Computed values

When CaLa3 (#187) is calculated with HSE12s, the density of states within about 0.2 eV of the Fermi energy is 1.526 states/eV per atom.
We ran r²SCAN+rVV10 on Ni5InP (P4/mmm) and found that its density of states within about 0.2 eV of the Fermi energy is 0.204 states/eV per atom.
When BaIr2P2 (#139) (on the lattice of BaIr2As2) is calculated with DFT-PBEsol, the density of states within about 0.2 eV of the Fermi energy is 0.541 states/eV per atom, the orientationally averaged unscreened plasma frequency is 4.161 eV, the basal-plane Drude plasma energy ħω_p is 4.171 eV, the intraband plasma energy for polarisation parallel to the c axis is 4.143 eV, the ρ_0λ averaged over transport directions is 15.29 10⁻¹⁶ Ω m² and the ρλ perpendicular to the c-axis is 15.38 10⁻¹⁶ Ω m².
When V2Co3Ni (#65) (at 10 GPa) is calculated with DFT-PBEsol, the density of states within about 0.2 eV of the Fermi energy is 1.116 states/eV per atom.
We ran rMS-RPBEl on TiPtHg (P4/nmm) and found that its density of states within about 0.2 eV of the Fermi energy is 0.800 states/eV per atom.
We ran DFT (LDA) on MgAgInAl (Cm) (on the lattice of MgAgInGa) and found that its density of states within about 0.2 eV of the Fermi energy is 0.257 states/eV per atom and its average v_F is 10.50 10⁵ m/s.
We ran DFT (r2SCAN) on ScTiCu4GaAl (P4/mmm) and found that its density of states within about 0.2 eV of the Fermi energy is 0.269 states/eV per atom.
We ran HSE12 on In2Cu (#15) and found that its density of states within about 0.2 eV of the Fermi energy is 0.271 states/eV per atom.